Calculated properties

RePtSe2Te2 [P-3m1, No. 164] by PBEsol+SOC (remark: doubtful: the run may have ended in a false, metastable or unconverged electronic or spin state) => magnetization M 0.1 Bohr magnetons per atom
gadolinium cobalt lead silicide GdCoPbSi2 [Ama2, No. 40] by HSE06 => magnetization M 1.4 Bohr magnetons per atom
intermetallic Mn4PdAl5 [P4/mmm, No. 123] by SCAN => magnetization M 1.0 Bohr magnetons per atom
intermetallic EuMg2La [Fm-3m, No. 225] by LDA => magnetization M 1.8 Bohr magnetons per atom